According to DFT (r2SCAN), a boron interstitial (B_i) in MoN in Pnma (most stable site, B takes a site of N and pushes that atom out, B next to 1 N, host N displaced off the lattice sites) has a Bader charge on B of 0.39 e and a Bader atomic volume of boron of 6.0 Å3.
At the DFT (r2SCAN) level, boron on the gallium site paired with scandium on the gallium site (B_Ga–Sc_Ga) in wurtzite GaN (charge 0, atom: B with 4 N at 1.61 to 1.74 Å, part of the defect) shows a ground-state Bader charge of B of 2.18 e.